clean Si0.75Ge0.25(001)-2×1, band of the wag of SiH2 bonded to Si (mixed with the wag of H bonded to two Si; one mode per cell) at the reacting site after the step Si2H6(g) → Si2H5* + H* (at the two atoms of one dimer (bare Si and bare Si)), simulation cell of 2.4 nm²; PBEsol (remark: not checked against measurements; the product may have lower forms; rough, from few k-points); infrared intensity (per cell, summed over both in-plane directions): 240 km/mol
SiO<sub>2</sub> (amorphous, surface OH: 4.1 nm⁻²), band of the bend of OH bonded to Si (the lower in wavenumber of 2 such; one mode per cell) at the reacting site after the step O-SiHCl2* + H2O → O-SiHCl(OH)* + HCl (earlier: SiHCl3 binds at O-H and loses Cl as HCl), simulation cell of 1.5 nm²; PBEsol (remark: not checked against measurements; one small patch, and a learned potential made the glass; the product may have lower forms; rough, from few k-points); infrared intensity (per cell, summed over both in-plane directions): 150 km/mol
Ge(100)-(2×1), with one H on each dimer atom, band of the antisymmetric deformation of CH3 bonded to C (mixed with the scissor of CH2 bonded to C and N; 5 modes per cell) at the reacting site after the step Ge-H* + Hf(NEtMe)4 → Ge-Hf(NEtMe)3* + HNEtMe, 1.3 nm² cell; rev-vdW-DF2 (remark: not checked against measurements; the product may have lower forms); infrared intensity (per cell, field normal to the surface): 13 km/mol
clean 2×1-reconstructed Si(001) surface, band of the Ge-H stretch of GeH bonded to three Si (one mode per cell) at the reacting site after the step AsH3(g) → AsH2* + H* (at the two atoms of one dimer (bare Si and bare Ge)), simulation cell of 2.4 nm²; PBEsol (remark: not checked against measurements; the product may have lower forms; rough, from few k-points); infrared intensity (per cell, summed over both in-plane directions): 38 km/mol
hydroxylated α-Al<sub>2</sub>O<sub>3</sub>(0001) slab bearing 15.3 bridging OH per square nanometer of surface, band of the O-H stretch of OH bonded to two Al (the higher in wavenumber of 2 such; one mode per cell) at the reacting site before the step O-H* + SiH3(NSi2H6) → O-SiH3* + disilazane, simulation cell of 1.4 nm²; r2SCAN+rVV10 (remark: not checked against measurements); infrared intensity (per cell, field normal to the surface): 13 km/mol
(0001) surface of β-Si<sub>3</sub>N<sub>4</sub> bearing 6.0 NH<sub>2</sub> and 6.0 NH per square nanometer, band of the rock of NH2 bonded to Si (the 2nd highest in wavenumber of 3 such; one mode per cell) at the reacting site after the step N-H* + Hf(NMe2)4 → N-Hf(NMe2)3* + HNMe2, simulation cell of 1.5 nm²; PBEsol (remark: not checked against measurements; the product may have lower forms; less sure, as it couples to atoms that were held; rough, from few k-points); infrared intensity (per cell, summed over both in-plane directions): 0.3 km/mol
(NH<sub>2</sub> + H)/AlN(10-10) at full coverage (one NH<sub>2</sub> atop each surface Al, one H atop each surface N), band of the N-C stretch of CH2 bonded to C and N (mixed with the N-C stretch of CH3 bonded to N; skeletal bend at Hf bonded to five N; one mode per cell) at the reacting site after the step N-H* + Hf(NEtMe)4 → N-Hf(NEtMe)3* + HNEtMe, simulation cell of 0.9 nm²; r2SCAN+rVV10 (remark: not checked against measurements; noisy force constants; the product may have lower forms); infrared intensity (per cell, field normal to the surface): 16 km/mol
H-passivated Si<sub>0.5</sub>Ge<sub>0.5</sub>(100)-2×1 surface with one H atom per dimer atom, band of the bend of GeH bonded to Ge and two Si (mixed with the bend of GeH bonded to three Si; 2 modes per cell) at the reacting site before the step Si-H* + MoO2Cl2 → Si-MoO2Cl* + HCl, simulation cell of 1.2 nm²; PBEsol (remark: not checked against measurements; one random arrangement of the alloy; rough, from few k-points); infrared intensity (per cell, summed over both in-plane directions): 910 km/mol
hydroxylated (-111) surface of monoclinic HfO<sub>2</sub> with 2.3 terminal OH/nm² and 2.3 bridging OH/nm², band of the antisymmetric Hf-O stretch of O bonded to three Hf (mixed with the skeletal bend at Hf bonded to Br and six O; one mode per cell) at the reacting site after the step O-H* + HfBr4 → O-HfBr3* + HBr, simulation cell of 1.3 nm²; PBEsol (remark: not checked against measurements; the product may have lower forms); infrared intensity (per cell, field normal to the surface): 87 km/mol
ZB ZnS(110) at a coverage of 1 H<sub>2</sub>S per top-layer Zn (2/3 as H<sub>2</sub>S*, 1/3 as SH* + H*), band of the S-H stretch of SH bonded to three Zn (2 modes per cell), simulation cell of 1.2 nm²; r2SCAN+rVV10 (remark: not checked against measurements); infrared intensity (per cell, field normal to the surface): 5.1 km/mol